Simulation summary

With DFT-r2SCAN, we obtain for TiVB4 (space group P6/mmm) an EFG Vzz (Ti) of 2.60 ×10²¹ V/m², a titanium electric field gradient (EFG) asymmetry parameter of 0.00, an absolute value of the nuclear quadrupole coupling constant of titanium of 15.5 MHz, a maximum titanium nuclear quadrupole resonance (NQR) frequency of 3.32 MHz, an EFG Vzz (V) of 0.59 ×10²¹ V/m² and a vanadium electric field gradient (EFG) asymmetry parameter of 0.00.